Calculated properties

Q: What does r²SCAN give for Li3Pd [Fm-3m] (structure optimized with r2SCAN)?
A: The areal ballistic conductance for transport normal to the (001) plane is 0.594 ×10¹⁵ S/m², the areal ballistic conductance for transport normal to the (110) plane is 0.547 ×10¹⁵ S/m² and the areal ballistic conductance for transport normal to the (111) plane is 0.585 ×10¹⁵ S/m².

Task: estimate the GGA-PBEsol result for MoNiP8 [P-31c] (r2SCAN structure).
Answer: areal ballistic conductance for transport normal to the (0001) plane 0.127 ×10¹⁵ S/m², areal ballistic conductance for transport normal to the (10-10) plane 0.113 ×10¹⁵ S/m², areal ballistic conductance for transport normal to the (11-20) plane 0.115 ×10¹⁵ S/m² and areal ballistic conductance for transport normal to the (10-11) plane 0.120 ×10¹⁵ S/m²

Q: What does HSE give for SrMg2Pd [Cmcm] (r2SCAN-relaxed structure, a < c < b)?
A: The areal ballistic conductance for transport normal to the (001) plane is 0.572 ×10¹⁵ S/m², the areal ballistic conductance for transport normal to the (100) plane is 0.455 ×10¹⁵ S/m², the areal ballistic conductance for transport normal to the (010) plane is 0.305 ×10¹⁵ S/m², the areal ballistic conductance for transport normal to the (110) plane is 0.464 ×10¹⁵ S/m², the areal ballistic conductance for transport normal to the (101) plane is 0.514 ×10¹⁵ S/m² and the areal ballistic conductance for transport normal to the (011) plane is 0.517 ×10¹⁵ S/m².

Q: What does HSE give for MoIr3 [P6_3/mmc] (remark: not checked against measurements)?
A: The areal ballistic conductance for transport normal to the (0001) plane is 0.745 ×10¹⁵ S/m², the areal ballistic conductance for transport normal to the (10-10) plane is 0.735 ×10¹⁵ S/m², the areal ballistic conductance for transport normal to the (11-20) plane is 0.730 ×10¹⁵ S/m², the areal ballistic conductance for transport normal to the (10-11) plane is 0.824 ×10¹⁵ S/m² and the mean ballistic G/A, averaged over all planes is 0.784 ×10¹⁵ S/m².

Task: estimate the LAK result for Mg4Rh7As6 [Im-3m] (r2SCAN structure).
Answer: areal ballistic conductance for transport normal to the (001) plane 0.251 ×10¹⁵ S/m², areal ballistic conductance for transport normal to the (110) plane 0.264 ×10¹⁵ S/m² and areal ballistic conductance for transport normal to the (111) plane 0.271 ×10¹⁵ S/m²

Q: What does r²SCAN give for FeSi-type RhSn (structure optimized with r2SCAN)?
A: The areal ballistic conductance for transport normal to the (001) plane is 0.159 ×10¹⁵ S/m², the areal ballistic conductance for transport normal to the (110) plane is 0.160 ×10¹⁵ S/m² and the areal ballistic conductance for transport normal to the (111) plane is 0.162 ×10¹⁵ S/m².

Task: estimate the GGA-PBEsol result for YPt2B [P6_222] (structure optimized with r2SCAN).
Answer: areal ballistic conductance for transport normal to the (0001) plane 0.144 ×10¹⁵ S/m², areal ballistic conductance for transport normal to the (10-10) plane 0.0970 ×10¹⁵ S/m², areal ballistic conductance for transport normal to the (11-20) plane 0.0970 ×10¹⁵ S/m² and areal ballistic conductance for transport normal to the (10-11) plane 0.115 ×10¹⁵ S/m²

Task: estimate the GGA-PBEsol result for perovskite Ti3AlC (structure optimized with r2SCAN) (remark: the lattice has imaginary phonons at 295 K in one or more functionals).
Answer: areal ballistic conductance for transport normal to the (001) plane 0.484 ×10¹⁵ S/m², areal ballistic conductance for transport normal to the (110) plane 0.448 ×10¹⁵ S/m² and areal ballistic conductance for transport normal to the (111) plane 0.447 ×10¹⁵ S/m²

Task: estimate the GGA-PBEsol result for L12 YPt3 [Pm-3m] (r2SCAN structure).
Answer: areal ballistic conductance for transport normal to the (001) plane 0.681 ×10¹⁵ S/m², areal ballistic conductance for transport normal to the (110) plane 0.701 ×10¹⁵ S/m² and areal ballistic conductance for transport normal to the (111) plane 0.732 ×10¹⁵ S/m²

Task: estimate the TASK result for Au3Cd [Pm-3m] (remark: not checked against measurements).
Answer: areal ballistic conductance for transport normal to the (001) plane 0.850 ×10¹⁵ S/m², areal ballistic conductance for transport normal to the (110) plane 0.889 ×10¹⁵ S/m², areal ballistic conductance for transport normal to the (111) plane 0.866 ×10¹⁵ S/m² and mean ballistic G/A, averaged over all planes 0.865 ×10¹⁵ S/m²

Q: What does r2SCAN + SOC give for L12 Zr3Al (structure optimized with r2SCAN)?
A: The areal ballistic conductance for transport normal to the (001) plane is 0.515 ×10¹⁵ S/m², the areal ballistic conductance for transport normal to the (110) plane is 0.513 ×10¹⁵ S/m² and the areal ballistic conductance for transport normal to the (111) plane is 0.496 ×10¹⁵ S/m².

Task: estimate the HSE result for Y5Si3C [P6_3/mcm] (structure optimized with r2SCAN).
Answer: areal ballistic conductance for transport normal to the (0001) plane 0.366 ×10¹⁵ S/m², areal ballistic conductance for transport normal to the (10-10) plane 0.139 ×10¹⁵ S/m², areal ballistic conductance for transport normal to the (11-20) plane 0.139 ×10¹⁵ S/m² and areal ballistic conductance for transport normal to the (10-11) plane 0.296 ×10¹⁵ S/m²

Task: estimate the r2SCAN + SOC result for Pd2As [Cmc21] (r2SCAN structure, axes a < c < b).
Answer: areal ballistic conductance for transport normal to the (001) plane 0.281 ×10¹⁵ S/m², areal ballistic conductance for transport normal to the (100) plane 0.298 ×10¹⁵ S/m², areal ballistic conductance for transport normal to the (010) plane 0.288 ×10¹⁵ S/m², areal ballistic conductance for transport normal to the (110) plane 0.296 ×10¹⁵ S/m², areal ballistic conductance for transport normal to the (101) plane 0.294 ×10¹⁵ S/m² and areal ballistic conductance for transport normal to the (011) plane 0.289 ×10¹⁵ S/m²

Q: What does GGA-PBEsol give for LaNi2Al3 [Cmcm] (DFT structure at the r2SCAN level, a axis longest and c shortest)?
A: The areal ballistic conductance for transport normal to the (001) plane is 0.379 ×10¹⁵ S/m², the areal ballistic conductance for transport normal to the (100) plane is 0.459 ×10¹⁵ S/m², the areal ballistic conductance for transport normal to the (010) plane is 0.385 ×10¹⁵ S/m², the areal ballistic conductance for transport normal to the (110) plane is 0.419 ×10¹⁵ S/m², the areal ballistic conductance for transport normal to the (101) plane is 0.394 ×10¹⁵ S/m² and the areal ballistic conductance for transport normal to the (011) plane is 0.361 ×10¹⁵ S/m².

Q: What does GGA-PBEsol give for BaRu2Ge2 [Fddd] (r²SCAN geometry, a < b < c setting)?
A: The areal ballistic conductance for transport normal to the (111) plane is 0.156 ×10¹⁵ S/m².

Q: What does HSE give for rhombohedral nickel subsulfide (structure optimized with r2SCAN)?
A: The areal ballistic conductance for transport normal to the (0001) plane is 0.429 ×10¹⁵ S/m², the areal ballistic conductance for transport normal to the (10-10) plane is 0.470 ×10¹⁵ S/m², the areal ballistic conductance for transport normal to the (11-20) plane is 0.468 ×10¹⁵ S/m² and the areal ballistic conductance for transport normal to the (10-11) plane is 0.479 ×10¹⁵ S/m².

Task: estimate the GGA-PBEsol result for Zr2Cd [I4/mmm] (structure optimized with r2SCAN).
Answer: areal ballistic conductance for transport normal to the (001) plane 0.464 ×10¹⁵ S/m², areal ballistic conductance for transport normal to the (100) plane 0.602 ×10¹⁵ S/m², areal ballistic conductance for transport normal to the (110) plane 0.604 ×10¹⁵ S/m², areal ballistic conductance for transport normal to the (101) plane 0.601 ×10¹⁵ S/m² and areal ballistic conductance for transport normal to the (111) plane 0.606 ×10¹⁵ S/m²

Task: estimate the LAK result for Pt3Ga7 [Im-3m] (structure optimized with r2SCAN).
Answer: areal ballistic conductance for transport normal to the (001) plane 0.440 ×10¹⁵ S/m², areal ballistic conductance for transport normal to the (110) plane 0.409 ×10¹⁵ S/m² and areal ballistic conductance for transport normal to the (111) plane 0.413 ×10¹⁵ S/m²

Q: What does HSE give for KAu4In6 [P-6m2] (structure optimized with r2SCAN)?
A: The areal ballistic conductance for transport normal to the (0001) plane is 0.502 ×10¹⁵ S/m², the areal ballistic conductance for transport normal to the (10-10) plane is 0.365 ×10¹⁵ S/m², the areal ballistic conductance for transport normal to the (11-20) plane is 0.370 ×10¹⁵ S/m² and the areal ballistic conductance for transport normal to the (10-11) plane is 0.481 ×10¹⁵ S/m².

Task: estimate the LAK result for LuRuB4 [Pbam] (r²SCAN meta-GGA geometry, axes labelled b, a, c from longest to shortest).
Answer: areal ballistic conductance for transport normal to the (001) plane 0.214 ×10¹⁵ S/m², areal ballistic conductance for transport normal to the (100) plane 0.256 ×10¹⁵ S/m², areal ballistic conductance for transport normal to the (010) plane 0.235 ×10¹⁵ S/m², areal ballistic conductance for transport normal to the (110) plane 0.258 ×10¹⁵ S/m², areal ballistic conductance for transport normal to the (101) plane 0.235 ×10¹⁵ S/m² and areal ballistic conductance for transport normal to the (011) plane 0.221 ×10¹⁵ S/m²

Task: estimate the r2SCAN + SOC result for Heusler Cu2HfAl (structure optimized with r2SCAN).
Answer: areal ballistic conductance for transport normal to the (001) plane 0.589 ×10¹⁵ S/m², areal ballistic conductance for transport normal to the (110) plane 0.629 ×10¹⁵ S/m² and areal ballistic conductance for transport normal to the (111) plane 0.673 ×10¹⁵ S/m²

Task: estimate the LAK result for B19 MoRh (remark: not checked against measurements; the lattice has imaginary phonons at 295 K in one or more functionals).
Answer: areal ballistic conductance for transport normal to the (001) plane 0.994 ×10¹⁵ S/m², areal ballistic conductance for transport normal to the (100) plane 1.07 ×10¹⁵ S/m², areal ballistic conductance for transport normal to the (010) plane 1.29 ×10¹⁵ S/m², areal ballistic conductance for transport normal to the (110) plane 1.30 ×10¹⁵ S/m², areal ballistic conductance for transport normal to the (101) plane 1.11 ×10¹⁵ S/m² and areal ballistic conductance for transport normal to the (011) plane 1.26 ×10¹⁵ S/m²

Task: estimate the r2SCAN + SOC result for La4MgIr [F-43m] (structure optimized with r2SCAN).
Answer: areal ballistic conductance for transport normal to the (001) plane 0.156 ×10¹⁵ S/m², areal ballistic conductance for transport normal to the (110) plane 0.153 ×10¹⁵ S/m² and areal ballistic conductance for transport normal to the (111) plane 0.155 ×10¹⁵ S/m²

Q: What does LAK give for PdBi [P6_3/mmc] (remark: not checked against measurements)?
A: The areal ballistic conductance for transport normal to the (0001) plane is 0.704 ×10¹⁵ S/m², the areal ballistic conductance for transport normal to the (10-10) plane is 0.734 ×10¹⁵ S/m², the areal ballistic conductance for transport normal to the (11-20) plane is 0.761 ×10¹⁵ S/m², the areal ballistic conductance for transport normal to the (10-11) plane is 0.717 ×10¹⁵ S/m² and the mean ballistic G/A, averaged over all planes is 0.716 ×10¹⁵ S/m².